Computed values

r2SCAN+rVV10 predicts that a free-standing ZrO2 slab (parent phase: tetragonal P42/nmc, orientation: (110), cation layers: 6) (indexing cell: 3.6 × 3.6 × 5.2 Å, surface substitution: O → 2 F, count on each face: 2 per 26 Å² cell) (remark: not checked against measurements; it may have no barrier to the lower form; only metastable) has an interlayer separation Δz between cation planes 1 and 2 (plane 1 on the higher-vacuum-level side) of 2.676 Å, an interlayer separation Δz between cation planes 2 and 3 (plane 1 on the higher-vacuum-level side) of 2.496 Å, an interlayer separation Δz between cation planes 3 and 4 (plane 1 on the higher-vacuum-level side) of 2.574 Å, an interlayer separation Δz between cation planes 4 and 5 (plane 1 on the higher-vacuum-level side) of 2.477 Å and an interlayer separation Δz between cation planes 5 and 6 (plane 1 on the higher-vacuum-level side) of 2.752 Å.

r2SCAN+rVV10 predicts that a free-standing (001) slab of polar orthorhombic (Pca21) HfO2 with 6 cation layers (polar direction c, strained -3% along both in-plane directions, compensating ions added per 25 Å² cell: 1 OH⁻ on the positive side, 1 H⁺ on the negative side) (remark: not checked against measurements) has a d_1,2 (cation layers numbered from the P+ surface) of 2.499 Å, a d_2,3 (cation layers numbered from the P+ surface) of 2.569 Å, a d_3,4 (cation layers numbered from the P+ surface) of 2.567 Å, a d_4,5 (cation layers numbered from the P+ surface) of 2.581 Å and a d_5,6 (cation layers numbered from the P+ surface) of 2.556 Å.

r2SCAN+rVV10 gives a substrate-free Hf0.5Zr0.5O2 film 6 cation layers thick, cut parallel to the (100) plane of the monoclinic P21/c crystal (hafnium and zirconium in alternating planes, 1 × (replacement of 3 O with 2 N) on each side per 27 Å² surface cell) (remark: not checked against measurements) a cation interlayer distance d_1,2, counted from the surface and averaged over the two sides of the slab of 2.061 Å, a cation interlayer distance d_2,3, counted from the surface and averaged over the two sides of the slab of 2.796 Å and a cation interlayer distance d_3,4, counted from the surface and averaged over the two sides of the slab of 2.244 Å.

r2SCAN+rVV10 predicts that a freestanding anatase-phase (I41/amd) TiO2 nanosheet with (001) faces and 6 cation layers (2×2 supercell, 1 NH3 adsorbed on each surface per 57 Å² cell) (remark: not checked against measurements) has a cation interlayer distance d_1,2, counted from the surface and averaged over the two sides of the slab of 2.371 Å, a cation interlayer distance d_2,3, counted from the surface and averaged over the two sides of the slab of 2.385 Å and a cation interlayer distance d_3,4, counted from the surface and averaged over the two sides of the slab of 2.386 Å.

r2SCAN+rVV10 gives free-standing wz-AlN(0001) (bulk space group P6_3mc, thickness of 4 cation layers) (2×2 surface unit cell (33 Å²) with 3 each of OH⁻ and H⁺ adsorbed on the positive and negative sides, respectively) (remark: not checked against measurements) a d_1,2 (cation layers numbered from the P+ surface) of 2.780 Å, a d_2,3 (cation layers numbered from the P+ surface) of 2.486 Å and a d_3,4 (cation layers numbered from the P+ surface) of 2.498 Å.